Computed values

With r2SCAN+rVV10, we obtain for one NH3 molecule in amorphous hydrogenated silicon carbonitride (a-SiCN:H) containing 39 at.% hydrogen (Si36N22C28H54 model) (at one cell's lowest site, centred 2 Å from the nearest atom of the undisturbed glass, closest contact N to H 1.90 Å) (remark: not checked against measurements; the glass is a bond-switching model) a solution energy E_sol (gas-phase reference, negative = bound) of -0.61 eV and a zero-point energy correction to the solution energy of 0.08 eV. Calculations on an isolated neutral Be–Zn atom pair (lowest electronic state found, spin-unrestricted) with scalar-relativistic r2SCAN yield a net number of unpaired spins at a separation of 0.1 Å of 2, a net number of unpaired spins at a separation of 0.125 Å of 2, a net number of unpaired spins at a separation of 0.15 Å of 2, a net number of unpaired spins at a separation of 0.2 Å of 2, a net number of unpaired spins at a separation of 0.25 Å of 2 and a net number of unpaired spins at a separation of 0.3 Å of 2. With HSE06, we obtain for Cl_N in sinoite (Si2ON2) (with the pure elements as reservoirs) (remark: not checked against measurements) a defect formation energy E^f for a mid-gap Fermi level of 5.50 eV, a most stable charge state with the Fermi level at midgap of 0.00 e, a defect formation energy ΔHD,q (q = +2, EF = EV) of -0.05 eV, a defect formation energy ΔHD,q (q = 0, EF = EV) of 5.50 eV, a defect formation energy ΔHD,q (q = -1, EF = EV) of 9.68 eV and a defect formation energy ΔHD,q (q = -2, EF = EV) of 14.13 eV. With rev-vdW-DF2, we obtain for an adlayer of atomic O on Co/Si-terminated CoSi2(110) (1.21 nm² cell) (remark: not checked against measurements; the surface itself rearranges; lies above a mixture of thinner and denser layers in rev-vdW-DF2; may be far too high, as forms that rebuild the surface were set aside) an average formation energy per adsorbate with respect to O2 gas, 14.8 adsorbates/nm² of -3.42 eV. With RPBE on rescaled r2SCAN geometries, we obtain for a free-standing 0.63 nm thick (110) film of RuAl (Pm-3m) (3 atomic layers, with 7.9 N atoms/nm² adsorbed in an ordered layer on the top face) (remark: this method missed its lab check on elements' work functions) an electron work function W, mean of the top and bottom sides of 5.07 eV. Calculations on As_N in β-Si3N4 (on the N site with 3 Si neighbours at a mean 1.74 Å, net spin 1 μB at charge -1 and 0 μB at charge -2, in a metastable form at charge -1) with r2SCAN (remark: one charge is never the lowest (negative U); such values missed their lab check) yield a PL band width W(0 K) for electron capture by the -1 state of 0.56 eV and an emission bandwidth at 0 K for hole capture by a center of charge -2 of 0.48 eV. Calculations on the gas-phase dissociative electron attachment e⁻ + GaMe2(SH) → GaMe(SH) + CH3⁻ with r2SCAN-D4//ωB97X-D3(BJ) (remark: not checked against measurements) yield an Eth (thermochemical, 0 K) of 3.06 eV. With harmonic transition-state theory on RPBE//rev-vdW-DF2, we obtain for the reaction SiHCl3* → SiHCl2* + Cl* on Si-terminated TaSi2(10-12) (remark: a lower path, on which other bonds change too, may exist; the reactant is unbound in this method, so this means little) a 200 °C forward rate constant, log10(k/s⁻¹) of 5.4, a 300 °C forward rate constant, log10(k/s⁻¹) of 6.5 and a 400 °C forward rate constant, log10(k/s⁻¹) of 7.3. Calculations on the gas-phase reaction TiCl2(OiPr)2 → TiCl(OiPr)2 + Cl with CCSD(T)//PBE0-D3(BJ) yield a BDE_298 of 408.8 kJ/mol. Calculations on the reaction Si-OH + HF → Si-F + H2O of one molecule with one Si-OH bond in SiO2 glass with six Si atoms per OH group (represented by Si36O75H6) (at one 1.61 Å bond picked as typical, with the attacked Si bonded to 4 O, and the leaving O to 1 H and 1 Si at an angle of 127° to the bond) with rev-vdW-DF2 on r2SCAN+rVV10 geometries (remark: barely checked against measurements; the glass is a bond-switching model; probably about 0.2 eV too low, to judge by coupled cluster on molecules; the highest of 2 saddles) yield an energy of the transition state with respect to the separated reactants (free molecule and glass) of 0.62 eV and a barrier height from the molecule's lowest-energy configuration adjacent to the bond of 1.09 eV. With ωB97M-V/SMD//B3LYP-D4 with 12 explicit outer waters and a learned potential's vibrations, we obtain for the aqueous conversion of [Cr(OH)2(H2O)2] (square planar, quintet) to [Cr(OH)2(H2O)3] (square pyramidal, quintet) (balanced by liquid water) (remark: not checked against measurements; unsure by about 10 kJ/mol) a standard Gibbs energy change at 25 °C of 5.0 kJ/mol. With B2GP-PLYP-D3(BJ)//ωB97X-D3(BJ), we obtain for the reaction BH3(OH2)(g) → BH3(g) + H2O(g) (remark: not checked against measurements) a bond strength (BDE, 0 K) of 0.41 eV. Calculations on boron replacing gallium at the intrinsic stacking fault on the (111) plane in cubic GaN (#216) (charge 0) with HSE06 on r2SCAN geometries (remark: not checked against measurements) yield a segregation energy at the site closest to the fault plane (negative = bound) of -0.001 eV and a segregation energy at the lowest-energy site near the fault (negative = bound) of -0.007 eV. Calculations on a freestanding (111) thin film (t = 0.78 nm) of cubic IrAl (#221) (9 atomic layers, both faces Al-terminated, 300 K, current along [10-1]) with PBEsol + non-self-consistent spin-orbit coupling on rescaled r2SCAN geometries (remark: not checked against measurements) yield a Sharvin conductance per unit width of 5.45 G₀/nm, a ballistic conductance per unit cross-sectional area of 0.544 ×10¹⁵ S/m², a specific ballistic conductance (G/A) divided by its bulk value of 1.77 and a conductivity ratio σ/σ_bulk assuming equal, constant relaxation times of 1.46. With PBEsol on rescaled r2SCAN geometries, we obtain for a freestanding [111]-oriented nanowire, 0.61 nm in diameter, of cubic W (#229) (5 atoms per repeat) (remark: not checked against measurements) a formation energy per atom relative to the parent bulk crystal at 0 K of 2.508 eV atom⁻¹ and a (E − E_bulk)/A at 0 K (A the nominal surface area) of 3.87 J m⁻². Calculations on the elementary step Si3H8* → SiH3SiH2* + SiH3* on Si-terminated PtSi(011) (b < a < c setting) with optB88-vdW//rev-vdW-DF2 (remark: not checked against measurements) yield a reaction energy for separately adsorbed reactants and products of -1.52 eV. With r2SCAN ΔSCF on r2SCAN+rVV10 geometries, we obtain for a surface O atom (bonded to H and Si, and to Zr of the adsorbate; donating an H bond to O; 0.1 Å below the adsorbate-free surface's top heavy atom) beside intact adsorbed ZrCl4 on α-cristobalite SiO2(101) with 4.9 single silanols per nm² (coverage 0.61 per nm²) (remark: its lab check passed, but had no case like this) an EB(O 1s) (adsorbate-free surface E_vac = 0, calibrated to one experimental line) of 539.20 eV, a ΔEB(O 1s) relative to the substrate line of 1.23 eV, an O 1s core-level shift excluding final-state screening, relative to the same line of the substrate of 1.25 eV and a final-state relaxation term in BE(O 1s) − BE(substrate O 1s) of -0.02 eV. Calculations on a C atom (bonded to 1 H at 1.09 Å and 3 Si at 1.86 to 1.87 Å; 0.8 Å into the 4H-SiC from the interface at the C face (000-1) of 4H-SiC) in a stack of SiO2 on the polar faces of 4H-SiC (model 2) with PBEsol ΔSCF on HSE06 geometries (remark: atoms' shifts narrowly missed their lab check; one small model of the interface) yield a carbon 1s binding energy minus its average over the interior of the 4H-SiC of 0.21 eV, an initial-state contribution to the C 1s core-level shift relative to the mean line inside the 4H-SiC of -0.18 eV and a C 1s binding-energy shift due to final-state effects (reference: average line inside the 4H-SiC) of 0.39 eV. With rev-vdW-DF2, we obtain for the reaction CH2CH* → CH2C* + H* on Rh(211) a length of the breaking C-H bond in the transition state of 1.49 Å, an imaginary frequency of the transition state (magnitude, rigid slab) of 671 cm-1, a net charge on the adsorbate at the saddle point (Bader partitioning) of -0.38 e and a ZPE(TS) − ZPE(reactant state) of -0.20 eV. With r2SCAN on r2SCAN+rVV10 geometries, we obtain for an N atom (bonded to 2 C and Hf) of intact adsorbed Hf(NMe2)4 on clean Ru(0001) (coverage 0.99 per nm²) a N Bader charge (ground state) of -1.29 e. With LDA, we obtain for HfO2:V,N (Pbcn, V cation fraction 3.12%, N anion fraction 1.56%) (stress-free, one quasi-random Hf31VO63N cell) (remark: not checked against measurements) a calculated VBM–CBM gap (counting any defect levels) of 2.38 eV. Calculations on decomposition of adsorbed CCHCHCCHO to adsorbed CCHCHC and adsorbed HCO on the Ir(111) surface with rev-vdW-DF2 (remark: not checked against measurements) yield a reaction energy for separately adsorbed reactants and products of -0.30 eV. Calculations on cubic CaF2 (#225) (fluorite-type structure, in shear on (001) along [100], other stresses relaxed) with r2SCAN yield a shear-induced dilatation at 1.4% shear strain of 0.0 %, a shear-induced dilatation at 3.5% shear strain of 0.1 %, a shear-induced dilatation at 7% shear strain of 0.2 %, a shear-induced dilatation at 10.5% shear strain of 0.5 %, a shear-induced dilatation at 14% shear strain of 0.8 % and a shear-induced dilatation at 17.5% shear strain of 1.2 %. Calculations on Cu replacing Mo at the (211) twin in C11b-structured MoSi2 (one solute atom per 0.85 nm²) with PBEsol (remark: not checked against measurements) yield a Δ(2γ_int) per solute atom in the Rice-Wang model, solute at its most stable site on either fracture surface (negative = embrittling) of -1.76 eV.